{"compound": "HgCd3S3Se", "space_group": "#160", "system": "in the HgZn3S3Se lattice", "method": "HSE06 hybrid DFT", "mean nearest-neighbour (NN) spacing [Å]": 2.419, "Cd-site bond length averaged over the 4 nearest neighbours [Å]": 2.429}
{"compound": "copper(I) tetrathiophosphate", "space_group": "#31", "system": "-1.5% equibiaxial strain in (010), other strain components zero", "method": "r2SCAN meta-GGA", "mean nearest-neighbour (NN) spacing [Å]": 2.137, "shortest S–neighbor distance in the first coordination shell [Å]": 2.066, "maximum first-shell bond length around sulfur [Å]": 2.289}
{"compound": "NaAg2InCl6", "space_group": "#146", "system": "-4.5% equibiaxial strain in (0001), other strain components zero", "method": "r2SCAN meta-GGA", "mean nearest-neighbour (NN) spacing [Å]": 2.528, "shortest Cl–neighbor distance in the first coordination shell [Å]": 2.491, "maximum first-shell bond length around chlorine [Å]": 2.851}
{"compound": "PdCu", "space_group": "R-3m", "system": "on the lattice of PdAg", "method": "r2SCAN meta-GGA", "mean nearest-neighbour (NN) spacing [Å]": 2.824, "Cu-site bond length averaged over the 12 nearest neighbours [Å]": 2.825}
{"compound": "tetragonal yttrium oxide fluoride", "system": "+4.5% shear deformation between [110] and [001]", "method": "r2SCAN meta-GGA", "mean nearest-neighbour (NN) spacing [Å]": 2.296, "shortest O–neighbor distance in the first coordination shell [Å]": 2.229, "maximum first-shell bond length around oxygen [Å]": 2.241}
{"compound": "Mg2HgSeTe2", "space_group": "Cm", "system": "on the lattice of Cd2HgSeTe2", "method": "HSE06 hybrid DFT", "mean nearest-neighbour (NN) spacing [Å]": 2.718, "Mg-site bond length averaged over the 4 nearest neighbours [Å]": 2.764}
{"compound": "Cs2LiAlF6", "space_group": "#164", "system": "in the Cs2LiRhF6 lattice", "method": "r2SCAN meta-GGA", "mean nearest-neighbour (NN) spacing [Å]": 2.106, "Al-site bond length averaged over the 6 nearest neighbours [Å]": 1.820}
{"compound": "AgAuZnGeTe4", "space_group": "#82", "system": "in the AgAuCdGeTe4 lattice", "method": "r2SCAN meta-GGA", "mean nearest-neighbour (NN) spacing [Å]": 2.715, "Zn-site bond length averaged over the 4 nearest neighbours [Å]": 2.707}
{"compound": "A-type yttrium(III) oxide", "space_group": "#164", "system": "+2.4% equibiaxial strain in (0001), other strain components zero", "method": "r2SCAN meta-GGA", "mean nearest-neighbour (NN) spacing [Å]": 2.315, "shortest Y–neighbor distance in the first coordination shell [Å]": 2.240, "maximum first-shell bond length around yttrium [Å]": 2.614}
{"compound": "Mg6Al2N", "space_group": "#225", "system": "in the Mg6Ga2N lattice", "method": "r2SCAN meta-GGA", "mean nearest-neighbour (NN) spacing [Å]": 2.318, "Al-site bond length averaged over the 12 nearest neighbours [Å]": 3.032}
{"compound": "Y3AlN4", "space_group": "#160", "system": "in the In3AlN4 lattice", "method": "r2SCAN meta-GGA", "mean nearest-neighbour (NN) spacing [Å]": 2.039, "Y-site bond length averaged over the 4 nearest neighbours [Å]": 2.148}
{"compound": "Au2Bi2O2SSe", "space_group": "#99", "system": "in the Ag2Bi2O2SSe lattice", "method": "r2SCAN+D3(BJ)", "mean nearest-neighbour (NN) spacing [Å]": 2.534, "Au-site bond length averaged over the 8 nearest neighbours [Å]": 2.777}